| Compound | Symmetry | Case | Theory | Remark | log10 of the equilibrium defect concentration per lattice site at 400 °C in the stoichiometric crystal | log₁₀ of the thermal-equilibrium defect concentration per lattice site at 400 °C for an 0.2 at.% Pt excess | log₁₀ of the thermal-equilibrium defect concentration per lattice site at 400 °C for an 0.2 at.% Si excess |
|---|---|---|---|---|---|---|---|
| tetragonal Pt₂Si | I4/mmm, #139 | silicon vacancy defect | RPBE + dilute-defect thermodynamics with r2SCAN vibrations | the same calculation in r2SCAN missed its lab check on diffusion in compounds | -8.4 | -2.5 | -19.1 |